According to r2SCAN meta-GGA, LaY3Al8 intermetallic (R3m, #160) has an electrons per atom (filled shells, Al 3p) of 2.2 and a band centre from the Fermi level (filled shells, Al 3p) of -3.02 eV.
At the r2SCAN meta-GGA level, MgTi2V (P4/mmm) shows an electrons per atom (filled shells, Ti 3d) of 3.0, a band centre from the Fermi level (filled shells, Ti 3d) of -1.38 eV, an electrons per atom (filled shells, V 3d) of 4.0 and a band centre from the Fermi level (filled shells, V 3d) of -1.51 eV.
At the r2SCAN meta-GGA level, iron cobalt germanide (Fe5Co4Ge) (C2/m, #12) shows an electrons per atom (filled shells, Ge 4p) of 3.4 and a band centre from the Fermi level (filled shells, Ge 4p) of -4.78 eV.
According to r2SCAN+rVV10, lithium bismuth neptunium telluride (Li2BiNpTe4) (P2/m, #10) has an electrons per atom (filled shells, Bi 6s) of 2.0, a band centre from the valence band top (filled shells, Bi 6s) of -10.91 eV, an electrons per atom (filled shells, Bi 6p) of 2.5, an electrons per atom (filled shells, Np 6d) of 2.0, an electrons per atom (filled shells, Np 5f) of 4.2 and a band centre from the valence band top (filled shells, Np 5f) of -0.53 eV.
At the r2SCAN meta-GGA level, Ca2MgPt4Sn3 intermetallic (P-4m2, #115) shows an electrons per atom (filled shells, Pt 5d) of 9.2, a band centre from the Fermi level (filled shells, Pt 5d) of -3.43 eV, an electrons per atom (filled shells, Sn 5s) of 1.5, a band centre from the Fermi level (filled shells, Sn 5s) of -7.98 eV, an electrons per atom (filled shells, Sn 5p) of 3.1 and a band centre from the Fermi level (filled shells, Sn 5p) of -3.46 eV.
According to r2SCAN meta-GGA, Ca3Ni8Pd intermetallic (R-3m, #166) has an electrons per atom (filled shells, Ni 3d) of 8.9, a band centre from the Fermi level (filled shells, Ni 3d) of -1.80 eV, an electrons per atom (filled shells, Pd 4d) of 9.5 and a band centre from the Fermi level (filled shells, Pd 4d) of -3.37 eV.
According to r2SCAN meta-GGA, iron palladium germanide (Fe2Pd8Ge) (C2/m, #12) has an electrons per atom (filled shells, Fe 3d) of 6.4, a band centre from the Fermi level (filled shells, Fe 3d) of -4.01 eV, an electrons per atom (filled shells, Pd 4d) of 9.3, a band centre from the Fermi level (filled shells, Pd 4d) of -3.03 eV, an electrons per atom (filled shells, Ge 4s) of 1.5 and a band centre from the Fermi level (filled shells, Ge 4s) of -9.12 eV.
According to r2SCAN meta-GGA, Mg5Pd2Ag intermetallic (Pbam, #55) has an electrons per atom (filled shells, Pd 4d) of 9.7, a band centre from the Fermi level (filled shells, Pd 4d) of -3.06 eV, an electrons per atom (filled shells, Ag 4d) of 9.9 and a band centre from the Fermi level (filled shells, Ag 4d) of -5.68 eV.
At the r2SCAN meta-GGA level, Mg5Pd4Zn4 (I4/m) shows an electrons per atom (filled shells, Pd 4d) of 9.7, a band centre from the Fermi level (filled shells, Pd 4d) of -3.40 eV, an electrons per atom (filled shells, Zn 3d) of 10 and a band centre from the Fermi level (filled shells, Zn 3d) of -7.61 eV.
At the r2SCAN meta-GGA level, thallium europium osmium oxide (TlEuOs2O8) (C2/c, #15) shows an electrons per atom (filled shells, Eu 4f) of 6.5, a band centre from the Fermi level (filled shells, Eu 4f) of -0.67 eV, an electrons per atom (filled shells, Os 5d) of 5.0, a band centre from the Fermi level (filled shells, Os 5d) of -5.75 eV, an electrons per atom (filled shells, O 2p) of 4.8 and a band centre from the Fermi level (filled shells, O 2p) of -4.45 eV.
According to r2SCAN meta-GGA, Sc2CoAs2 (P63/mmc) has an electrons per atom (filled shells, Sc 3d) of 1.9, a band centre from the Fermi level (filled shells, Sc 3d) of -2.61 eV, an electrons per atom (filled shells, Co 3d) of 7.9, a band centre from the Fermi level (filled shells, Co 3d) of -1.99 eV, an electrons per atom (filled shells, As 4s) of 1.6 and a band centre from the Fermi level (filled shells, As 4s) of -11.53 eV.
According to r2SCAN meta-GGA, Sr2La2MgTi3O12 (P1, #1) has an electrons per atom (filled shells, O 2p) of 5.0 and a band centre from the valence band top (filled shells, O 2p) of -2.02 eV.
At the r2SCAN meta-GGA level, LaRhAl intermetallic (Pnma, #62) shows an electrons per atom (filled shells, La 5d) of 2.2, a band centre from the Fermi level (filled shells, La 5d) of -2.45 eV, an electrons per atom (filled shells, La 4f) of 0.2, a band centre from the Fermi level (filled shells, La 4f) of -1.81 eV, an electrons per atom (filled shells, Rh 4d) of 8.4 and a band centre from the Fermi level (filled shells, Rh 4d) of -2.51 eV.
At the r2SCAN meta-GGA level, WPt9In2 intermetallic (P4/mmm, #123) shows an electrons per atom (filled shells, W 5d) of 4.7, a band centre from the Fermi level (filled shells, W 5d) of -4.24 eV, an electrons per atom (filled shells, Pt 5d) of 9.0, a band centre from the Fermi level (filled shells, Pt 5d) of -3.65 eV, an electrons per atom (filled shells, In 5s) of 1.2 and a band centre from the Fermi level (filled shells, In 5s) of -6.66 eV.
At the r2SCAN+U+rVV10 level, Cs4MnGe3Br12 (Im-3m) shows an electrons per atom (filled shells, Cs 5p) of 6.0, a band centre from the valence band top (filled shells, Cs 5p) of -7.92 eV, an electrons per atom (filled shells, Mn 3d) of 5.2, a band centre from the valence band top (filled shells, Mn 3d) of -4.27 eV, an electrons per atom (filled shells, Ge 4s) of 1.9 and a band centre from the valence band top (filled shells, Ge 4s) of -6.83 eV.
At the r2SCAN meta-GGA level, Hf2MnGa intermetallic (P4/mmm, #123) shows an electrons per atom (filled shells, Ga 4p) of 2.4 and a band centre from the Fermi level (filled shells, Ga 4p) of -3.27 eV.